Computed values

purple plague (AuAl2), (110) surface plane / GGA-PBEsol / vacuum work function: 4.61 eV